First-principles data

bare Al(111) substrate, ordered monolayer of the alkyne C14H26 (R-C≡CH → RCC* + ½ H2, R = dodecyl), 3.63 molecules per nm², 1 per cell by BEEF-vdW on rev-vdW-DF2 geometries (remark: not checked against measurements; a thicker slab binds a little more weakly) → monolayer formation energy per molecule from the uncoated substrate and the vapor (negative values favorable) -1.18 eV
bare RuAl(110), ordered monolayer of the thiol C2H6S (R-SH → RS* + ½ H2, R = ethyl), 3.99 molecules per nm², 1 per cell by BEEF-vdW on rev-vdW-DF2 geometries (remark: not checked against measurements; r2SCAN+rVV10's magnetism here may be an artefact) → monolayer formation energy per molecule from the uncoated substrate and the vapor (negative values favorable) -1.86 eV, substrate workfunction (WF) before SAM deposition 4.91 eV
bare (101̄0)-oriented GaN surface, ordered monolayer of the thiol C6HF5S (R-SH → RS* + H*, R = pentafluorophenyl, H* on a surface anion), 4.06 molecules per nm², 2 per cell by optB88-vdW on rev-vdW-DF2 geometries (remark: not checked against measurements) → monolayer formation energy per molecule from the uncoated substrate and the vapor (negative values favorable) -3.14 eV
bare Ni(111), ordered monolayer of C6H6O (R-OH → RO* + ½ H2, R = phenyl), 3.21 molecules per nm², 1 per cell by rev-vdW-DF2 (remark: not checked against measurements) → monolayer formation energy per molecule from the uncoated substrate and the vapor (negative values favorable) -0.82 eV, SAM formation energy per area vs the unfunctionalized surface and gas-phase precursor (favorable when negative) -2.6 eV/nm², substrate workfunction (WF) before SAM deposition 5.36 eV
rutile TiO₂, clean (110) surface, ordered monolayer of the thiol C7H8S (R-SH → RS* + H*, R = benzyl, H* on a surface anion), 5.23 molecules per nm², 2 per cell by rev-vdW-DF2 (remark: not checked against measurements; sensitive to the slab's thickness; not every molecule is bonded to the surface; protons moved, so the layer isn't quite the equation's product) → monolayer formation energy per molecule from the uncoated substrate and the vapor (negative values favorable) -0.95 eV, SAM formation energy per area vs the unfunctionalized surface and gas-phase precursor (favorable when negative) -4.9 eV/nm²
bare (100)-oriented TiN surface, ordered monolayer of the phosphonic acid C12H24F3O3P (R-PO(OH)2 → RPO3H* + ½ H2, R = 12,12,12-trifluorododecyl), 4.48 molecules per nm², 2 per cell by rev-vdW-DF2 (remark: not checked against measurements) → monolayer formation energy per molecule from the uncoated substrate and the vapor (negative values favorable) -3.99 eV, SAM formation energy per area vs the unfunctionalized surface and gas-phase precursor (favorable when negative) -17.9 eV/nm², substrate workfunction (WF) before SAM deposition 3.19 eV
bare Rh(111) substrate, ordered monolayer of the amine C12H27N (R-NH2 → RNH2*, R = dodecyl), 4.6 molecules per nm², 2 per cell by optB88-vdW on rev-vdW-DF2 geometries (remark: not checked against measurements) → monolayer formation energy per molecule from the uncoated substrate and the vapor (negative values favorable) -2.34 eV
bare tetragonal SrTiO3(001), TiO2-ended, ordered monolayer of the sulfonic acid C18H38O3S (R-SO3H → RSO3* + H*, R = octadecyl, H* on a surface anion), 4.95 molecules per nm², 3 per cell by BEEF-vdW on rev-vdW-DF2 geometries (remark: not checked against measurements) → monolayer formation energy per molecule from the uncoated substrate and the vapor (negative values favorable) -2.72 eV
bare monoclinic ZrO2(001), ordered monolayer of the phosphonic acid C12H27O3P (R-PO(OH)2 → RPO3H* + H*, R = dodecyl, H* on a surface anion), 2.48 molecules per nm², 2 per cell by BEEF-vdW on rev-vdW-DF2 geometries (remark: not checked against measurements; the surface may rebuild to a lower form; protons moved, so the layer isn't quite the equation's product; includes a rearrangement of the surface) → monolayer formation energy per molecule from the uncoated substrate and the vapor (negative values favorable) -3.31 eV
clean β-Ga₂O₃ (010) surface, ordered monolayer of the alcohol C10H5F17O (R-OH → RO* + H*, R = 1H,1H,2H,2H-perfluorodecyl, H* on a surface anion), 1.46 molecules per nm², 1 per cell by r2SCAN+rVV10 on rev-vdW-DF2 geometries (remark: not checked against measurements; the uncoated surface has a lower, rebuilt form; includes a rearrangement of the surface) → monolayer formation energy per molecule from the uncoated substrate and the vapor (negative values favorable) -3.49 eV
clean α-Al₂O₃(11̄02) surface, ordered monolayer of the amine C18H39N (R-NH2 → RNH2*, R = octadecyl), 4.11 molecules per nm², 1 per cell by optB88-vdW on rev-vdW-DF2 geometries (remark: not checked against measurements) → monolayer formation energy per molecule from the uncoated substrate and the vapor (negative values favorable) -3.91 eV
bare (100)-oriented MgO surface, ordered monolayer of the carboxylic acid C13H26O2 (R-COOH → RCOO* + H*, R = dodecyl, H* on a surface anion), 4.55 molecules per nm², 2 per cell by r2SCAN+rVV10 on rev-vdW-DF2 geometries (remark: not checked against measurements) → monolayer formation energy per molecule from the uncoated substrate and the vapor (negative values favorable) -2.63 eV
rutile SnO₂, clean (110) surface, ordered monolayer of the phosphonic acid C12H24F3O3P (R-PO(OH)2 → RPO3H* + H*, R = 12,12,12-trifluorododecyl, H* on a surface anion), 4.66 molecules per nm², 2 per cell by r2SCAN+rVV10 on rev-vdW-DF2 geometries (remark: not checked against measurements; sensitive to the slab's thickness; not every molecule is bonded to the surface) → monolayer formation energy per molecule from the uncoated substrate and the vapor (negative values favorable) -3.83 eV
bare Pt(111), ordered monolayer of the carboxylic acid C7H6O2 (R-COOH → RCOO* + ½ H2, R = phenyl), 3.75 molecules per nm², 1 per cell by r2SCAN+rVV10 on rev-vdW-DF2 geometries (remark: not checked against measurements) → monolayer formation energy per molecule from the uncoated substrate and the vapor (negative values favorable) -0.68 eV, substrate workfunction (WF) before SAM deposition 5.85 eV
bare Cu(100) substrate, ordered monolayer of the alcohol C10H5F17O (R-OH → RO* + ½ H2, R = 1H,1H,2H,2H-perfluorodecyl), 2.25 molecules per nm², 1 per cell by BEEF-vdW on rev-vdW-DF2 geometries (remark: not checked against measurements) → monolayer formation energy per molecule from the uncoated substrate and the vapor (negative values favorable) -0.91 eV, substrate workfunction (WF) before SAM deposition 4.73 eV
bare monoclinic HfO₂(001) substrate, ordered monolayer of the sulfonic acid C10H5F17O3S (R-SO3H → RSO3* + H*, R = 1H,1H,2H,2H-perfluorodecyl, H* on a surface anion), 1.9 molecules per nm², 1 per cell by rev-vdW-DF2 (remark: not checked against measurements; the surface may rebuild to a lower form; includes a rearrangement of the surface) → monolayer formation energy per molecule from the uncoated substrate and the vapor (negative values favorable) -3.81 eV, SAM formation energy per area vs the unfunctionalized surface and gas-phase precursor (favorable when negative) -7.2 eV/nm²
bare (101̄0)-oriented AlN surface, ordered monolayer of the amine C18H39N (R-NH2 → RNH2*, R = octadecyl), 2.59 molecules per nm², 2 per cell by optB88-vdW on rev-vdW-DF2 geometries (remark: not checked against measurements; protons moved, so the layer isn't quite the equation's product) → monolayer formation energy per molecule from the uncoated substrate and the vapor (negative values favorable) -4.56 eV
bare (110)-oriented NiAl surface, ordered monolayer of the sulfonic acid C6H6O3S (R-SO3H → RSO3* + ½ H2, R = phenyl), 3.46 molecules per nm², 2 per cell by optB88-vdW on rev-vdW-DF2 geometries (remark: not checked against measurements) → monolayer formation energy per molecule from the uncoated substrate and the vapor (negative values favorable) -2.35 eV
bare wurtzite ZnO(10-10), ordered monolayer of the phosphonic acid C6H6F9O3P (R-PO(OH)2 → RPO3H* + H*, R = 1H,1H,2H,2H-perfluorohexyl, H* on a surface anion), 2.39 molecules per nm², 2 per cell by optB88-vdW on rev-vdW-DF2 geometries (remark: not checked against measurements) → monolayer formation energy per molecule from the uncoated substrate and the vapor (negative values favorable) -4.07 eV
bare (100)-oriented TiC surface, ordered monolayer of the thiol C10H5F17S (R-SH → RS* + ½ H2, R = 1H,1H,2H,2H-perfluorodecyl), 2.68 molecules per nm², 1 per cell by rev-vdW-DF2 (remark: not checked against measurements) → monolayer formation energy per molecule from the uncoated substrate and the vapor (negative values favorable) -1.62 eV, SAM formation energy per area vs the unfunctionalized surface and gas-phase precursor (favorable when negative) -4.3 eV/nm², substrate workfunction (WF) before SAM deposition 4.70 eV
bare Ir(111) substrate, ordered monolayer of the alkyne C10H18 (R-C≡CH → RCC* + ½ H2, R = octyl), 3.93 molecules per nm², 1 per cell by BEEF-vdW on rev-vdW-DF2 geometries (remark: not checked against measurements; a thicker slab probably binds a little more strongly) → monolayer formation energy per molecule from the uncoated substrate and the vapor (negative values favorable) -1.72 eV